DFT-r2SCAN run on chalcopyrite MgSnP₂, temperature: 900, carriers: electrons, doping: 19 finished: AMSET input longitudinal modulus = 102 GPa
strained cells' stresses (r²SCAN+rVV10) run on tetragonal Ga₄SnSb₂Te (I4̄2m), temperature: 600, carriers: electrons, doping: 19 finished: AMSET input longitudinal modulus = 92 GPa
strained cells' stresses (r²SCAN) run on ZnGa2S4 (P-42m) finished: AMSET input longitudinal modulus = 105 GPa
strained cells' stresses (r²SCAN+rVV10) run on monoclinic Li₂SiSe₃ (Cc) finished: AMSET input longitudinal modulus = 52 GPa
strained cells' stresses (r²SCAN+rVV10) run on monoclinic Ag₂Ga₂TeS₃ (C2) finished: AMSET input longitudinal modulus = 81 GPa
strained cells' stresses (r²SCAN) run on orthorhombic LaGaOSe₂ (Pca2₁) finished: AMSET input longitudinal modulus = 100 GPa
strained cells' stresses (r²SCAN+rVV10) run on triclinic TlSeS₂ (P1) finished: AMSET input longitudinal modulus = 23 GPa
strained cells' stresses (r²SCAN+rVV10) run on Cd2BeTe3 (Cc) finished: AMSET input longitudinal modulus = 74 GPa
strained cells' stresses (r²SCAN) run on trigonal BaAg₂GeS₄ (P3₁21) finished: AMSET input longitudinal modulus = 72 GPa
strained cells' stresses (r²SCAN+rVV10) run on chalcopyrite MgSiAs₂ finished: AMSET input longitudinal modulus = 109 GPa
strained cells' stresses (r²SCAN+rVV10) run on triclinic BaSbSe₂F (P1̄) finished: AMSET input longitudinal modulus = 47 GPa
strained cells' stresses (r²SCAN) run on triclinic Cu₂ZnSiSe₂S₂ (P1), temperature: 600, bands: hse06, carriers: holes, doping: 19 finished: AMSET input longitudinal modulus = 125 GPa